According to PBEsol ΔSCF on HSE06+D3(BJ) geometries, a W atom (bonded to 1 H at 2.03 Å and 5 Se at 2.49 to 2.53 Å; bonded to the added H; 3.1 Å into the monolayer WSe2 from the other interface) at a Se vacancy with added 2 H (charge +2; 1.3 Å into the monolayer WSe2 from the interface) in a stack of amorphous HfO2 on monolayer WSe2 (remark: atoms' shifts narrowly missed their lab check; one small model of the interface) has a core-level W 4f binding-energy shift (relative to the mean line inside the monolayer WSe2 without the defect) of 0.61 eV, an initial-state part of the W 4f shift (relative to the mean line inside the monolayer WSe2 without the defect) of 0.69 eV and a final-state (screening) part of the W 4f shift (relative to the mean line inside the monolayer WSe2 without the defect) of -0.08 eV. According to r2SCAN ΔSCF, a W atom (bonded to 1 H at 1.85 Å, 2 O at 2.14 to 2.18 Å and 6 W at 2.70 to 3.29 Å; bonded to the added H; in the electrode's outer plane) at interstitial H (1.2 Å outside the electrode's outer plane) in a stack of amorphous HfO2 between W(110) electrodes with 6.2 more O per nm² (remark: atoms' shifts narrowly missed their lab check; one small model of the interface; the stack has a lower, rebuilt form) has a core-level W 4f binding-energy shift (relative to the same atom without the defect) of 0.10 eV. According to LAK ΔSCF on r2SCAN geometries, a W atom (bonded to 1 O at 2.06 Å and 10 W at 2.69 to 3.25 Å; bonded to the added O; 4.4 Å into the electrode from the electrode's other outer plane) at interstitial O (3.3 Å into the electrode from the electrode's outer plane) in a stack of a-Al₂O₃ between two W(110) contacts (6.2 extra O/nm²) (remark: atoms' shifts narrowly missed their lab check; one small model of the interface; the stack has a lower, rebuilt form) has a core-level W 4f binding-energy shift (relative to the same atom without the defect) of 0.24 eV.